Crystal, Space group, Method, Remark, Result
Cd1 In1 Sb1 Se1, R3m, r2SCAN, -, ΔH_f -0.5 eV per atom
Na1 Rb1 Se2 Zn1, I-4m2, RS-DDH, -, calculated smallest valence-to-conduction band gap at the same k-point 2.617 eV
Co1 Si1 Sn1, P21/m, PBEsol, -, B_0 124 GPa
Gd1 K1 Po2, P63/mmc, HSE06, -, average volume per atom 39 A^3/atom
IST, Immm, r2SCAN+SOC, -, density of electronic states g(E) within roughly 0.2 eV on either side of the Fermi level 0.279 states/eV per atom
Bi1 Sb1 Sn1 Zn1, R3m, PET-OMat-S (machine-learned potential), without LO-TO splitting, ω_max(Γ) 172 1/cm
F6 Fe1 K1, R-3m, B3LYP, -, modulus of rigidity (Hill average) 5.54 GPa; Young's modulus (Voigt–Reuss–Hill average) 14.82 GPa; single-crystal elastic constant C11 23.26 GPa; single-crystal elastic constant C12 13.10 GPa; single-crystal elastic constant C13 8.66 GPa; single-crystal elastic constant C33 29.14 GPa
Ba1 Ga3 Sr2, P-1, r2SCAN, -, calculated density 4.023 g/cm^3; mean distance to the closest neighbouring atom 2.950 angstrom; a 7.571 angstrom; unit-cell parameter b 7.586 angstrom; lattice constant c 8.981 angstrom; average distance from Ba to its 6 nearest neighbors 3.501 angstrom